DFT results

Ba3PtO5 (P4/mbm)
functional: r2SCAN
volume: 17.9 Å³/atom

FeCo5Pt6 (Immm)
functional: r2SCAN
log moment slope with log volume: 0.29
hydrostatic bulk modulus: 218 GPa

CaMg5Ni2 (Immm)
functional: r2SCAN
field gradient Vzz (Ca): 2.78 ×10²¹ V/m²
field gradient's asymmetry (Ca): 0.07
quadrupole coupling size (Ca): 2.74 MHz
highest NQR line (Ca): 0.587 MHz
field gradient Vzz (Ni): 0.53 ×10²¹ V/m²
field gradient's asymmetry (Ni): 0.30

Y2NiAl7 (I4_1md)
functional: r2SCAN
colour CIELAB (L*): 81
colour CIELAB (a*): 1
colour CIELAB (b*): 2
colour CIELAB (C*): 2

TaMo2B2 (P4/mbm)
functional: r2SCAN
absorption of a small sphere in water (400 to 700 nm): 12 μm²/μm³
absorption of a small sphere in water (700 to 1350 nm): 4.7 μm²/μm³

C24H20I2N4O10 (P-1)
functional: r2SCAN+rVV10 shifted to the HSE06 gap
refractive index at 589 nm (at 4° from c): 1.79
refractive index at 589 nm (at 34° from a): 1.99
refractive index at 589 nm (at 36° from b): 2.30

Pd7AuTe2 (I4/mmm)
functional: r2SCAN
absorption of a small sphere in water (400 to 700 nm): 19 μm²/μm³
absorption of a small sphere in water (700 to 1350 nm): 5.5 μm²/μm³

MnRh2Zn (Fm-3m)
functional: r2SCAN
unscreened plasma energy of free electrons: 4.31 eV
plasmonic quality −ε1/ε2 at 633 nm: 0.04
sunlight absorbed by an opaque piece: 39 %
daylight through a 10 nm film: 22 %
mean interband ε2 from 800 to 2500 nm: 46

K3CuCl5 (Ibam)
functional: r2SCAN+rVV10
hole mass (along b): 2.3 m_e
hole mass (along c): 3.1 m_e

Li6BeZrF12 (I4_1/amd)
functional: HSE06
calculated least direct gap: 8.76 eV
calculated band gap with spin-orbit coupling: 8.74 eV

RbCd2F5 (Immm)
functional: r2SCAN
hole mass (along c): 7.3 m_e
hole mass (along b): 11 m_e
hole mass (along a): 13 m_e

FrScCr2O8 (P-3)
functional: r2SCAN+U
field gradient Vzz (Cr): -0.097 ×10²¹ V/m²
field gradient's asymmetry (Cr): 0.00
quadrupole coupling size (Cr): 0.352 MHz
highest NQR line (Cr): 0.176 MHz

Rb2K2HgAs2 (R-3m)
functional: r2SCAN+rVV10
mean Bader basin volume (Rb): 33.4 Å³
mean Bader basin volume (K): 26.5 Å³
mean Bader basin volume (Hg): 40.9 Å³
mean Bader basin volume (As): 53.6 Å³

Ni3Pt3Al2 (Pmmm)
functional: r2SCAN
nearest neighbours (Ni–Ni): 2.57 Å
nearest neighbours (Pt–Al): 2.58 Å
nearest neighbours (Ni–Pt): 2.59 Å

C12H20CoN2O12 (P-1)
functional: r2SCAN+U+rVV10
net magnetic moment: 0.00 μB/atom

La2IrPdSi4 (Amm2)
functional: r2SCAN
field gradient Vzz (Pd): -3.12 ×10²¹ V/m²
field gradient's asymmetry (Pd): 0.93
quadrupole coupling size (Pd): 49.8 MHz
highest NQR line (Pd): 13.3 MHz

Ca2InRuO6 (C2/m)
functional: r2SCAN
formation energy: -2.20 eV/atom

Sr3B2S6 (C2/m)
functional: r2SCAN
mean electron effective mass: 1.10 m_e

Na3ErV2O8 (P2_1/c)
functional: r2SCAN
hole mass (at 8° from a): 4.1 m_e
hole mass (along b): 14 m_e
hole mass (at 8° from the normal to the ab plane): 16 m_e

SrPdCu2 (Pmmn)
functional: r2SCAN
width of hyperbolic range: 0.00 eV
mean interband ε2 from 800 to 2500 nm: 25

IrBi2 (P2_1/c)
functional: r2SCAN+rVV10
remark: metallic, and in good metals electrons carry most of the heat
bulk over shear modulus: 1.86
longitudinal sound speed: 3.68 km/s
transverse sound speed: 2.06 km/s
mean sound speed: 2.30 km/s
Debye temperature: 235 K
minimum lattice thermal conductivity: 0.51 W/(m K)

Mg2Bi (P4/nmm)
functional: r2SCAN+rVV10
nearest neighbours (Mg–Bi): 3.00 Å

CsAg7S4 (P4/n)
functional: r2SCAN with spin–orbit coupling
valence spin splitting: 0.00 meV
valence spin splitting coefficient α: 0.00 eV Å
conduction spin splitting: 0.00 meV
conduction spin splitting coefficient α: 0.00 eV Å

C24H40O2 (P-1)
functional: r2SCAN+rVV10
electron density of states mass: 7.5 m_e
effective density of conduction states at 300 K: 5.1e+20 per cm³
distance to the next conduction band: 0.16 eV
hole mass: 14 m_e
hole density of states mass: 10 m_e
effective density of valence states at 300 K: 8.5e+20 per cm³